* monoclinic Hf6Mo11O48Pt in Cm, #8: r²SCAN+rVV10 E_form -2.41 eV/atom
* PbMg7Zn16S24 in Pm: r²SCANh E_form -1.17 eV/atom
* ScZr3O in Pm-3m: r²SCAN E_form -1.15 eV/atom
* rhombohedral Bi2CaTe4 in R-3m, #166: vdW-DF-cx E_form -0.62 eV/atom
* Ag2MoO4 in Fd-3m: r²SCAN+rVV10 E_form -1.33 eV/atom [measured: formation enthalpy = -839.3 kJ/mol, or -1.243 eV/atom]
* monoclinic ordered Sr0.75Ca0.25HfO3 in Pm, #6: HSE E_form -3.45 eV/atom
* tetragonal Ir2PrSi in I4_1/amd, #141: r²SCAN E_form -1.05 eV/atom
* Sc4InN3 in P63/mmc: r²SCAN+rVV10 E_form -1.84 eV/atom
* trigonal Ca7O48PbPd8Te8 in P-3, #147: r²SCANh E_form -1.43 eV/atom
* tetragonal InS4Sb in I-4, #82: r²SCAN+rVV10 E_form -0.33 eV/atom
* monoclinic Al2As3Ga in Cc, #9: r²SCAN E_form -0.56 eV/atom
* stannite Cu2ZnGeSe4 in I-42m: r²SCAN E_form -0.43 eV/atom
* CuPtTe4 in P2/m: r²SCAN+rVV10 E_form -0.22 eV/atom
* catamarcaite Cu6GeS8W: r²SCAN E_form -0.48 eV/atom
* rhombohedral gallium trifluoride: r²SCAN+U E_form -2.92 eV/atom [measured: formation enthalpy = -1163 kJ/mol, or -3.0134 eV/atom (298 K)]
* orthorhombic Nb2NiS5 in Cmcm, #63: r²SCAN+rVV10 E_form -1.04 eV/atom